First-principles data

DFT (PBEsol) run on AlInPSb in R3m (remark: doubtful: differences from other cells or methods may come from unequal k-meshes, smearings or other settings) finished: lowest optical phonon at the zone centre (negative if imaginary) = 30.11 cm⁻¹
DFT (PBEsol) run on Sc-Pd-Ni-Cu compound Sc4PdNi2Cu in R-3m, under +1.5% shear between [0001] and [1-100] finished: lowest optical phonon at the zone centre (negative if imaginary) = 73.34 cm⁻¹
GFN1-xTB (tight binding) run on Si3Ge2Sn in P3m1 finished: lowest optical phonon at the zone centre (negative if imaginary) = 44.12 cm⁻¹
r2SCAN meta-GGA run on calcium thallium iodide (CaTl2I4) in C2/m, under an applied pressure of 2 GPa finished: lowest optical phonon at the zone centre (negative if imaginary) = 21.70 cm⁻¹, mean electronic relative permittivity = 5.095, long-wavelength refractive index (mean over directions) = 2.257
PET-OMAD-S (machine-learned potential) run on Y2ScRh3Ni3In3 in Imm2 finished: lowest optical phonon at the zone centre (negative if imaginary) = 60.21 cm⁻¹
MACE-MPA-0 (machine-learned potential) run on La2NiN2 in I4/mmm finished: lowest optical phonon at the zone centre (negative if imaginary) = 92.94 cm⁻¹
r2SCAN meta-GGA run on Al5P2As2Bi in R3m, (0001) biaxial strain, ε = -0.5% finished: lowest optical phonon at the zone centre (negative if imaginary) = 38.02 cm⁻¹
r2SCAN meta-GGA run on SnGeO4 in I-4m2, (001) biaxial strain, ε = +2% finished: lowest optical phonon at the zone centre (negative if imaginary) = 122.5 cm⁻¹, mean lattice thermal conductivity at 300 K = 8.468 W/(m K), lattice thermal conductivity along the c axis at 300 K = 7.921 W/(m K), mean lattice thermal conductivity at 300 K with a single isotope of each element = 8.545 W/(m K)